{"compound": "bare Ru(0001) slab", "system": "inhibitor layer of HCOOH (bound by HCOOH → CHO2* + ½ H2), 1.57 nm² cell, 0.6 molecules per nm²", "method": "r2SCAN+rVV10", "mean surface-adsorbate O-Ru bond length [Å]": 2.10, "mean fragment charge (Bader) for the largest adsorbed piece of a molecule [e]": -0.61, "change in cell dipole moment relative to the uninhibited surface, positive with the positive end outward [e Å]": 0.19}